Computed values

rMS-RPBEl run on MnAu₄Ag (space group P4/mmm), molybdenum-for-manganese substitution (Mo_{Mn}), 1 in 4 (remark: not the ground state) finished: electronic DOS in a window of about ±0.4 eV centered on the Fermi energy = 0.477 states/eV per atom, spin polarization near the Fermi level = -1.80 %, M_tot per cell = 13.76 μB, highest spin moment of any atom = 4.207 μB
HSE06 run on MgTi₂Pd₄Zn (space group R3̄m), neutral palladium vacancy (V_{Pd}) (8-fold site), 32-atom cell finished: electronic DOS in a window of about ±0.4 eV centered on the Fermi energy = 0.596 states/eV per atom
PBEsol run on Mg₅PdZn₂ (space group Fmmm) finished: electronic DOS in a window of about ±0.4 eV centered on the Fermi energy = 0.317 states/eV per atom
r2SCAN run on CaZnSn (space group F-43m) finished: electronic DOS in a window of about ±0.4 eV centered on the Fermi energy = 0.103 states/eV per atom
vdW-DF2 run on AgCu₂O₄ (space group C2/c), nitrogen-for-oxygen substitution (N_{O}), 1 in 16 finished: electronic DOS in a window of about ±0.4 eV centered on the Fermi energy = 0.385 states/eV per atom
optPBE-vdW run on LaZrTaN₃ (space group P2₁/m), phosphorus-for-nitrogen substitution (P_{N}) (4-fold site), 1 in 12 finished: electronic DOS in a window of about ±0.4 eV centered on the Fermi energy = 0.340 states/eV per atom
r2SCAN-L run on HfTa₂NbC₄ (space group R3m), tungsten-for-hafnium substitution (W_{Hf}), 1 in 4 finished: electronic DOS in a window of about ±0.4 eV centered on the Fermi energy = 0.317 states/eV per atom
r2SCAN+rVV10 run on MgIrP (space group P21/c), Pt substituting for Ir, 1 in 8 finished: electronic DOS in a window of about ±0.4 eV centered on the Fermi energy = 0.209 states/eV per atom
HISS run on L12 AuCu3 (space group Pm-3m), Fe substituting for Cu, 1 in 24 finished: electronic DOS in a window of about ±0.4 eV centered on the Fermi energy = 0.231 states/eV per atom, spin polarization near the Fermi level = -3.65 %, M_tot per cell = 3.723 μB, highest spin moment of any atom = 3.682 μB
r2SCAN+D4 run on AgCu₁₅Al₄ (space group P4/mmm), cadmium-for-aluminum substitution (Cd_{Al}) (site 1 of 2), 25% Cd finished: electronic DOS in a window of about ±0.4 eV centered on the Fermi energy = 0.303 states/eV per atom
HISS run on Au₃SnSb₂ (space group I4/mmm), neutral antimony-on-gold antisite defect (Sb_{Au}) (next to 5 Sb and 1 Sn), 30-atom cell finished: electronic DOS in a window of about ±0.4 eV centered on the Fermi energy = 0.348 states/eV per atom
r2SCAN run on Co₂Ni₃Cu₂ (space group I4mm), neutral cobalt vacancy (V_{Co}) (next to 4 Co and 8 Ni), 35-atom cell finished: electronic DOS in a window of about ±0.4 eV centered on the Fermi energy = 0.812 states/eV per atom, spin polarization near the Fermi level = -63.78 %, M_tot per cell = 26.72 μB, highest spin moment of any atom = 2.047 μB